Simulation summary

With r2SCAN meta-GGA, we obtain for hexagonal Y4SnC2S in P-6m2 a band centre from the Fermi level (filled shells, C 2p) of -1.55 eV, an electrons per atom (filled shells, S 3p) of 4.8 and a band centre from the Fermi level (filled shells, S 3p) of -3.95 eV.
With r2SCAN meta-GGA, we obtain for orthorhombic CaCuZn3 in Cmcm a permittivity at 633 nm (ε1) of -10 and a permittivity at 633 nm (ε2) of 17.